{"compound": "single Ru atom on freestanding 1H-WS2 monolayer with two adjacent S vacancies in the top S layer", "system": "at the site where it settles coming from above", "method": "r²SCAN+rVV10", "Bader charge of Ru [e]": 0.05, "Hirshfeld magnetic moment of Ru [μ_B]": 1.79, "net magnetic moment (spin) [μ_B]": 2, "r_min(Ru–W) [Å]": 2.51}
{"compound": "HfSiO4 in non-crystalline form", "system": "reaction Hf-O + H2O → Hf-OH + H-O of one molecule with one Hf-O bond, at one 1.87 Å bond picked for a low product, with the attacked Hf bonded to 6 O, and the leaving O to 2 Hf at an angle of 149° to the bond, in the product", "method": "r²SCAN+rVV10", "remark": "a learned potential made the glass; other bonds change too; the molecule splits at another bond first; the attacked bond doesn't fully break", "attacked-Hf Bader charge [e]": 2.68, "Bader charge of the leaving oxygen [e]": -1.30, "Bader charge q of the O from the incoming molecule [e]": -1.29, "atoms-in-molecules (AIM) net charge of the transferred hydrogen [e]": 0.63}
{"compound": "initially bare α-Al2O3(0001), after replacing 0.7 O per nm² by 2 Br each", "system": "reaction O(surface) + Br2(g) → 2 Br(surface) + 1/2 O2(g), 1.37 nm² cell", "method": "rev-vdW-DF2//r²SCAN+rVV10", "remark": "not checked against measurements", "avg. reaction energy, zero to current coverage [eV]": -0.13}
{"compound": "substitutional Ti at the Si site 2.1 Å below the Sc-terminated ScSi(010) surface", "system": "axes c < a < b, Ti relaxes off the site", "method": "r²SCAN+rVV10 on rescaled rev-vdW-DF2 geometries", "remark": "the same calculation in rev-vdW-DF2 missed its lab check on pure metals; a host atom moved far off its site", "formation energy of substitutional Ti on the Si site (referenced to the elemental solids) [eV]": 3.05}
{"compound": "m-hafnium oxide", "system": "point defect Cu_Hf, each chemical potential set to the energy per atom of the pure element", "method": "r²SCAN with HSE06 band edges", "remark": "not checked against measurements", "energy of defect formation with the Fermi level at the gap centre [eV]": 9.49, "q minimizing the formation energy E_f(q) at EF = Eg/2 above the VBM [e]": -2}
{"compound": "neutral Ca atom interacting with a neutral Re atom in vacuum", "system": "lowest state found, repulsive part of V(R), classical collision of moving Re with stationary Ca, lab-frame projectile energy", "method": "scalar-relativistic r²SCAN", "remark": "not checked against measurements", "stopping cross section due to elastic nuclear collisions at 565 eV [eV Å²]": 682, "stopping cross section due to elastic nuclear collisions at 1694 eV [eV Å²]": 1300, "stopping cross section due to elastic nuclear collisions at 5646 eV [eV Å²]": 2420, "stopping cross section due to elastic nuclear collisions at 16938 eV [eV Å²]": 3810}
{"compound": "adsorbate cyclo[CH2CH2CH2CHCH2CH2CHCH] on an IrAl(110) slab with Al and Ir both in the terminating layer", "method": "r²SCAN+rVV10//rev-vdW-DF2", "remark": "the same calculation in rev-vdW-DF2 missed its lab check", "ΔEf [CH4(g)/H2(g) reference] [eV]": 6.97}
{"compound": "am-InGaZnO4", "system": "O atom (bonded to 1 In and 3 Zn; 3.00 Å from the defect) at an O vacancy holding two H (charge 0; as two H on metals; the missing O was bonded to 1 Ga and 3 Zn; nearest metals Zn at 1.7 Å, Zn at 1.9 Å, Zn at 2.5 Å, Ga at 3.1 Å and In at 3.4 Å)", "method": "r2SCAN", "remark": "not checked against measurements; a learned potential made the glass; with the core hole its sign may differ", "ΔEB(O 1s, initial state) with respect to the pristine-film O average [eV]": 0.22, "defect-induced initial-state shift in the O 1s binding energy of the same atom [eV]": 0.14}
{"compound": "zero-bias MIM junction of FE Hf0.5Zr0.5O2(001) (Pca2_1) with Mo(110) on both sides", "system": "8-cation-layer monodomain film, cation-ordered, sharp interfaces, bcc Mo electrodes strained to the film lattice, 1/2 excess F per terminal cation at the top interface, P referenced to cubic fluorite and directed toward the top electrode", "method": "PBEsol on r²SCAN+rVV10 geometries", "remark": "the same calculation in HSE06 missed its lab check", "Φn (P pointing away from the interface) [eV]": 1.41, "electron barrier height for polarization directed toward the interface [eV]": 1.50, "φBp at the interface where P points from the electrode into the film [eV]": 2.62, "EF − EV at the interface that the polarisation points towards [eV]": 2.53}
{"compound": "vacant Ga site holding 3 added H near the interface between amorphous HfO2 and the amorphous InGa3Zn2O8 beneath it", "system": "d_int = 3.0 Å (in a-InGa3Zn2O8, from interface #1)", "method": "HISS", "remark": "one site in one model; includes a wider rearrangement of the stack; not checked against measurements", "reaction energy for defect passivation using H2 molecules as source or sink of atoms, Fermi level at the middle of the amorphous InGa3Zn2O8 band gap (exothermic negative) [eV]": -6.25}
{"compound": "hydroxylated α-cristobalite SiO2(101) (4.9 single silanols/nm²)", "system": "reaction OH* + aniline → NHPh* + H2O, 1.63 nm² periodic slab, gas held at 10 Pa", "method": "transition-state theory on ωB97M-V//r²SCAN+rVV10", "remark": "r2SCAN+rVV10 missed its lab check on sticking probabilities", "log10(r_net / s⁻¹) per site at 150 °C, competing reactions neglected": -12.7, "log10(r_net / s⁻¹) per site at 250 °C, competing reactions neglected": -10.6, "log10(r_net / s⁻¹) per site at 350 °C, competing reactions neglected": -9.1, "log10(r_net / s⁻¹) per site at 450 °C, competing reactions neglected": -8.1}
{"compound": "wurtzite AlN(0001) thin film sandwiched between IrAl(110) electrodes under short-circuit conditions", "system": "8 cation planes thick, CsCl-type IrAl strained to fit the film, abrupt single-domain model, polarized from bottom to top, with one N moved from the film's outermost layer into the electrode at the top interface, one per 83 Å², neutral cell", "method": "LDA on r²SCAN+rVV10 geometries", "remark": "not checked against measurements; the electrode is strained by up to 5.8%", "energy change on moving that nitrogen atom into the electrode [eV]": 3.72}
{"compound": "Σ27 (115)[1-10] symmetric tilt grain boundary in L12 Al3Sc", "method": "RPBE", "remark": "not checked against measurements", "grain boundary energy [J/m^2]": 0.797}
{"compound": "CH2CCHC(CH2)O* on Mo(110)", "method": "RPBE//rev-vdW-DF2", "remark": "the same calculation in rev-vdW-DF2 missed its lab check", "formation energy taking CH4(g), H2O(g) and H2(g) as reference states [eV]": 5.26}
{"compound": "substrate-free 1L-GaSe with one adsorbed Al atom", "method": "dielectric-dependent range-separated hybrid r²SCAN", "remark": "the defect holds the carrier little better than the perfect sheet does; such values missed their lab check", "(+2/+1) charge transition level above the VBM [eV]": -0.10, "(+2/+1) charge transition level below the CBM [eV]": 3.84, "(+2/+1) transition level referenced to vacuum [eV]": -6.89}
{"compound": "amorphous Si3N4 with 4.3 NH2 and 4.3 NH per nm²", "system": "reaction [C2F3O2]* + HfCp(NMe2)3 → NMe2* + [C2F3O2]Hf(C5H5)(NMe2)2 (HfCp(NMe2)3 = (cyclopentadienyl)tris(dimethylamido)hafnium) at a full inhibitor layer of CF3COOH (bound by CF3COOH + NH2* → C2O2F3* + NH3; 3.4 per nm²), 1.16 nm² cell, gas at 10 Pa", "method": "transition-state theory on r²SCAN+rVV10", "remark": "not checked against measurements; a higher saddle may lie on the way; its edge-sharing tetrahedra may be unusually reactive; one patch of a glass that a learned potential made; the slab has a lower form; with estimated vibrations", "log10(r_net / s⁻¹) per site at 150 °C, competing reactions neglected": -30.0, "log10(r_net / s⁻¹) per site at 250 °C, competing reactions neglected": -25.1, "log10(r_net / s⁻¹) per site at 350 °C, competing reactions neglected": -21.8}
{"compound": "second intermediate in the aqueous cleavage of the Si-Si bond of SiH3-SiH3 (a cluster model of silicon) by water (helped by NH3)", "system": "3 further explicit waters, etchant at 1 mol/L, associative path; at this point: with the bond broken and a new group on the center", "method": "ωB97M-V/SMD//B3LYP-D4", "IAO-derived charge of the silicon center [e]": 1.01, "charge of the departing Si atom in the intrinsic atomic orbital basis [e]": -0.23, "Si–O Wiberg index for the newly created bond": 0.74}
{"compound": "β-silicon carbide", "system": "point defect V_C, 3C polytype, charge +1, spin 1/2, about Cs symmetry, nucleus: Si with 3 C at 1.86 to 1.90 Å, 3.22 Å from the atom with the most spin, mean of 2 alike", "method": "HSE06", "atomic spin population (Voronoi partitioning) [electrons]": 0.154, "net s-electron spin within the atom's projector augmented-wave sphere [electrons]": 0.013, "net p-electron spin within the atom's projector augmented-wave sphere [electrons]": 0.047, "d-orbital spin population in the atom's PAW sphere [electrons]": 0.007}
{"compound": "an O vacancy near the interface of SiO2 on the polar faces of GaN", "system": "1.4 Å into the amorphous SiO2 from interface 2, the N face, (000-1), of GaN against SiO2, at a site bonded to 2 Si", "method": "HISS", "remark": "one site in one model; includes a wider rearrangement of the stack; not converged with the cell's size; the same calculation in HSE06 missed its lab check", "effective correlation energy U (negative for negative-U behavior), charge state +1 [eV]": -2.53}
{"compound": "m-zirconia", "system": "N_O–H_i, charge 0, on the O site with 3 Zr at 2.05 to 2.16 Å, atom: Zr with 6 O at 2.09 to 2.23 Å, 1 N at 2.13 Å and 1 H at 2.39 Å, 2.1 Å from the defect", "method": "r²SCAN ΔSCF", "remark": "such values missed their lab check, which had only other elements", "ΔEB(Zr 3d) relative to the perfect crystal [eV]": -0.24, "initial-state contribution to the Zr 3d core-level shift relative to the perfect crystal [eV]": -0.17, "ΔEB(Zr 3d) due to final-state effects (vs. the pristine host) [eV]": -0.07}
{"compound": "Mo(110) under a methylated silica monolayer that faces it with 4 hydroxyl groups per Si8O12 cell", "system": "mimicking a low-k dielectric surface", "method": "r²SCAN+rVV10", "remark": "an idealized interface", "shortest molybdenum-hydrogen distance [Å]": 2.63, "shortest molybdenum-oxygen distance [Å]": 2.25, "shortest molybdenum-silicon distance [Å]": 3.65, "work function including the monolayer's own dipole [eV]": 2.75, "Bader charge of the monolayer per cell [e]": -0.33}
{"compound": "nitrogen substituting for oxygen in amorphous gallium zinc oxide with Ga:Zn = 1:5", "system": "O site with Zn nearest neighbors at 1.82, 2.05, 2.12 and 2.18 Å before doping, EC − EF = 0, energies referred to ½N2 and ½O2", "method": "r2SCAN", "remark": "a learned potential made the glass; not checked against measurements, and a related check on crystals missed; a single hole may be bound too weakly; one site in one model", "ΔEf (charge 0) [eV]": 4.33}
{"compound": "a-In–Ga–Zn–O with cation ratio In:Ga:Zn = 2:1:1", "system": "In atom (with a share of the trapped electrons; neighbours O at 2.09, 2.12, 2.19 and 2.53 Å; nearest metal In at 2.93 Å; 4.32 Å from the defect) at interstitial H (charge -1; as a hydroxyl; nearest metals Ga at 2.5 Å, Ga at 2.6 Å, In at 2.7 Å, In at 2.7 Å and In at 2.8 Å)", "method": "r2SCAN", "remark": "not checked against measurements; a learned potential made the glass; metals trap two of the electrons, and in HSE06 such forms are almost never as stable as charge +1; includes a lasting rearrangement of the glass; without the cell's charged background, about 0.2 eV higher per unit of positive charge; with the core hole its sign may differ", "ΔEB(In 1s, initial state) with respect to the pristine-film In average [eV]": 0.72, "defect-induced initial-state shift in the In 1s binding energy of the same atom [eV]": 0.53}
{"compound": "perovskite compound SrTiO3", "system": "(001) film at +2% biaxial strain, space group Ima2", "method": "r²SCAN+rVV10", "remark": "not checked against measurements", "strain energy relative to the unstrained cell [meV per formula unit]": 34.2, "average biaxial stress (+ tensile, − compressive) [GPa]": 4.4}